compound; symmetry; case; theory; remark; result
reaction cyclo[C(CH)CHCHCHCH]* → cyclo[CCHCHCHCH]* + CH* on Si-terminated HfSi(210) (axes b < c < a); -; -; optB88-vdW//rev-vdW-DF2; not checked against measurements; ΔEr (each adsorbed species calculated separately) -0.29 eV
intermediate of the gas-phase ligand exchange Hf(N(CH3)2)3Cp + AlH3 → HfH(N(CH3)2)2Cp + AlH2(N(CH3)2); -; singlet state, after bond formation but before bond cleavage; PBE0-D3(BJ)//ωB97X-D3(BJ); not checked against measurements; 298 K enthalpy referenced to the isolated reactants -164.3 kJ mol⁻¹
additional N atom in a-W36Si14N50; -; in one cell, at the most stable site, with nearby atoms Si 1.69, Si 1.74, W 2.15, W 2.30 Å away, without zero-point energy; RPBE on rescaled r2SCAN geometries; "not checked against measurements; the glass itself settled at a site, which makes this unsure; a learned potential made the glass"; lowest site solution energy per atom referenced to gaseous N2 -0.67 eV
copper; Fm-3m, #225; interstitial H neighboring a lattice vacancy; r2SCAN + defect scattering theory; -; dρ_0/dc (c → 0) 2.99 μΩ cm per at.%
gallium phosphide; -; Tc on the Ga site, charge -1, spin 1/2, about C3v symmetry, nucleus: P with 1 Tc at 2.29 Å and 3 Ga at 2.34 to 2.37 Å, 2.29 Å from the atom with the most spin, mean of 3 alike; PBEsol on HSE06 geometries; "the isotropic part lacks core polarization; in a test radical the isotropic part was over 25% off the all-electron value"; "isotropic component of the phosphorus-31 hyperfine tensor -19.9 MHz; ³¹P dipolar HFC A_dip (A∥ = A_iso + 2A_dip) -0.60 MHz"
B adatom on Ir(100); -; most favorable site, 1.7 B atoms nm⁻²; rev-vdW-DF2; the real surface reconstructs, unlike this one; "largest shift in a host atom's position 0.10 Å; host-lattice strain energy 0.24 eV"
4H-silicon carbide; -; Mg on the Si site neighboring P on the C site, 4H polytype, charge 0, spin 1/2, on the quasi-cubic site of C and the quasi-cubic site of Si, about Cs symmetry, nucleus: Si with 4 C at 1.87 to 1.91 Å, 1.88 Å from the atom with the most spin; HSE06 hybrid DFT; the isotropic part lacks core polarization; "isotropic ²⁹Si hyperfine parameter A_iso 25.9 MHz; b(²⁹Si) (A∥ = a + 2b) -0.94 MHz"
clean Au(111); -; ordered monolayer of the amine C4H11N (R-NH2 → RNH2*, R = butyl), 2-molecule cell, 3.92 molecules/nm²; rev-vdW-DF2; "not checked against measurements; without the herringbone reconstruction; not every molecule is bonded to the surface"; "reaction energy per molecule relative to the uncoated surface and gas-phase molecules (negative = favorable) -0.92 eV; SAM formation energy per area vs the unfunctionalized surface and gas-phase precursor (favorable when negative) -3.6 eV/nm²"
thermal (non-plasma) ALD of Mo2N on the Mo/N-terminated β-Mo2N(001) surface, MoO2Br2 first, then (CH3)2NNH2; -; doses: 10 Pa for 2 s then 100 Pa for 10 s, with 5 s purges; a mean-field microkinetic model on RPBE//rev-vdW-DF2 (worse than guessing on published processes); "this model missed its lab check; the model lacks some of a nitride's states, so a lack of growth may be false; saturation is unsure, as dense layers rebuild the surface; no growth of Mo2N; that may be false, as this functional puts deposition too far uphill"; "net Mo atom uptake per ALD cycle at 100 °C 0.00 atoms/nm²; net N atom uptake per ALD cycle at 100 °C 0.00 atoms/nm²; net Mo atom uptake per ALD cycle at 200 °C 0.00 atoms/nm²; net N atom uptake per ALD cycle at 200 °C 0.00 atoms/nm²; net Mo atom uptake per ALD cycle at 300 °C 0.00 atoms/nm²; net N atom uptake per ALD cycle at 300 °C 0.017 atoms/nm²"
amorphous sp²-bonded BN; -; reaction B-N + H2S → B-SH + H-N of one molecule with one B-N bond, at one 1.41 Å bond picked for a low transition state, with the attacked B bonded to 3 N, and the leaving N to 3 B at angles of 112° and 123° to the bond; r2SCAN+rVV10; "this method missed its lab check on reaction energies; the glass is a bond-switching model; other bonds change too; the attacked bond doesn't fully break"; reaction energy relative to the gas-phase molecule and the pristine glass (negative = exothermic) 0.12 eV
amorphous SiO2 slab bearing 4.1 OH per square nanometer of surface; -; "band of the C-C stretch of CH3 bonded to C (mixed with the N-C stretch of CH2 bonded to C and N; the lower in wavenumber of 2 such; 2 modes per cell) at the reacting site after the step O-H* + O-Hf(NEtMe)3* → (O)2Hf(NEtMe)2* + HNEtMe (earlier: Hf(NEtMe)4 binds at O-H and loses NEtMe as HNEtMe), simulation cell of 1.5 nm²"; r2SCAN+rVV10; "such values missed their lab check in r2SCAN+rVV10; one small patch, and a learned potential made the glass; the product may have lower forms"; "intensity-weighted mean harmonic frequency 901 cm-1; vibrational wavenumber in the harmonic approximation with hydrogen exchanged for deuterium 744 cm-1"
clean W(110) surface after uptake of 7.1 Br atoms/nm²; -; cell area 0.85 nm²; r2SCAN+rVV10; -; "mean Bader charge of added Br bonded to 3 W -0.52 e; d_Br-W (avg.), added Br bound to 3 W 2.734 Å"